alpha-alumina, substitutional Mg impurity at the Al site paired with a substitutional C impurity at the Al site, charge +3, spin 3/2, about C1 symmetry, nucleus: Mg with 6 O at 1.94 to 2.11 Å, part of the defect, 3.57 Å from the atom with the most spin; HSE06 (remark: the ground state is unsure; the isotropic part lacks core polarization); principal value of A(²⁵Mg) with the lowest magnitude: 0.06 MHz; intermediate-magnitude principal value of the ²⁵Mg hyperfine tensor: 0.07 MHz; magnesium-25 hyperfine interaction along the principal axis of strongest coupling: -0.08 MHz